Simulation summary

| compound | space group | system | functional | lattice constant a [Å] | lattice constant c [Å] | mean distance from the doped site to its 16 nearest neighbours [Å] | change in volume per atom [%] |
|---|---|---|---|---|---|---|---|
| tetragonal Y<sub>2</sub>Pt<sub>3</sub>AlSi<sub>4</sub> | P-4m2 | Lu<sub>Y</sub>, 1 in 8 | DFT-r2SCAN | 4.039 | 10.48 | 3.193 | -0.362 |